We ran B3LYP-D4/C-PCM on the intermediate in the aqueous cleavage of the Si-O bond of Si(C3H7)(OH)2-OSiH3 (a cluster model of a low-k film or a silane's monolayer) by OH⁻ (3 further explicit waters, etchant at 1 mol/L, associative path; at this point: adduct) and found that its d(Si–O) for the bond to the leaving group is 1.785 Å.
We ran ωB97X-D3(BJ) on gaseous SnMe3(CH2Ph) (name: (benzyl)trimethyltin) and found that its zero-point vibrational energy is 6.204 eV.
When a nearest-neighbor H$_{\mathrm{i}}$–Fe$_{\mathrm{i}}$ pair in diamond cubic Si (Fd$\bar{3}$m) (μ$_{tot}$(q = +1) = 2 μB, μ$_{tot}$(q = 0) = 3 μB, q = 0 in a metastable atomic configuration) is calculated with DD-r²SCAN (remark: from an extrapolated curve; such values missed their lab check), the structural relaxation energy of the q = 0 state from the atomic positions of the q = +1 state is 0.36 eV.
We ran PBE0-D3(BJ) on gaseous BH2OC(CH3)(CHC(CH3)(O)) and found that its d$_{min}$(B-H) is 1.200 Å, its upper end of the B-H bond length range is 1.21 Å, its B-O bond length is 1.53 Å, its C-O bond length is 1.27 Å, its shortest C-C bond length is 1.390 Å and its longest C–C bond distance is 1.49 Å.
When one chromium atom on an unsupported, defect-free monolayer of 1T-PtSe$_2$ is calculated with rev-vdW-DF2 on r²SCAN+rVV10 geometries (remark: the same calculation in r2SCAN+rVV10 missed its lab check), the binding energy at the global-minimum site with respect to the free atom, positive if bound is 2.76 eV.
When an In atom (bonded to 5 O at 2.10 to 2.20 Å) in am-InGaZnO$_4$ (pristine, quenched model 1) is calculated with LAK on r²SCAN geometries (remark: such values missed their lab check, which had only other elements; a learned potential made the glass; the sign means little, as η is near 1), the C_Q(¹¹⁵In) is -155 MHz.
We ran r2SCAN on O$_{\mathrm{i}}$ diffusion in CuAu-I ordered As$_2$GaIn (an ordered alloy, path: the lowest for long-range travel within one plane, charge 0) (remark: not checked against measurements) and found that its migration barrier is 1.50 eV.
We ran transition-state theory on r²SCAN+rVV10 on the reaction O-H* + TaCl5 → O-TaCl4* + HCl (first ligand exchange) on amorphous Ta2O5 with 4.7 OH per nm² (1.27 nm² cell) (remark: this method missed its lab check on barriers; one patch of a glass that a learned potential made; other bonds change too; the products lie above the transition state) and found that its log10(k/s⁻¹) from the adsorbed state at 100 °C is 7.4, its log10(k/s⁻¹) from the adsorbed state at 200 °C is 8.7, its log10(k/s⁻¹) from the adsorbed state at 300 °C is 9.6 and its log10(k/s⁻¹) from the adsorbed state at 400 °C is 10.2.
We ran DD-RSH-CAM on W on Li's site in ferroelectric LiNbO3 (R3c) (remark: spin-orbit coupling matters here, and is left out; less sure for a partly filled d or f shell; a charge may not be stable) and found that its (1+/0) donor level above the valence band is 4.95 eV, its (1+/0) donor level below the conduction band is 1.34 eV, its (0/1−) acceptor level above the valence band is 5.09 eV and its (0/1−) acceptor level below the conduction band is 1.20 eV.
When SiH$_4$ adsorbate on a clean amorphous Al$_2$O$_3$ substrate (molecular adsorbate, areal density 0.90 nm⁻²) is calculated with rev-vdW-DF2//r²SCAN+rVV10 (remark: not checked against measurements; one small patch, and a learned potential made the glass; at best metastable, as a reacted form is lower in r2SCAN+rVV10), the binding energy to the surface (negative if bound) is -0.35 eV.
When a single phosphorus atom on an unsupported h-BN monolayer missing one nitrogen atom (the relaxed defect's two sides differ, and one is called the upper) is calculated with transition-state theory on rev-vdW-DF2 on r²SCAN+rVV10 geometries (remark: not checked against measurements; only between two bound sites, not for getting free; leaving the opening costs more; rough, by a factor of ten or more; no tunnelling), the log10 of the rate of crossing the barrier through the sheet in s⁻¹ (from where it lands from above, 25 °C) is -26.5 and the log10 of the rate of crossing the barrier through the sheet in s⁻¹ (from where it lands from above, 400 °C) is -4.6.
We ran r2SCAN on Hf5Sn4 (P63/mcm) (r2SCAN structure) and found that its ballistic-limit conductance per cross-sectional area, current crossing the (0001) plane is 0.430 ×10¹⁵ S/m², its ballistic-limit conductance per cross-sectional area, current crossing the (10$\bar{1}$0) plane is 0.258 ×10¹⁵ S/m², its ballistic-limit conductance per cross-sectional area, current crossing the (11$\bar{2}$0) plane is 0.262 ×10¹⁵ S/m² and its ballistic-limit conductance per cross-sectional area, current crossing the (10$\bar{1}$1) plane is 0.384 ×10¹⁵ S/m².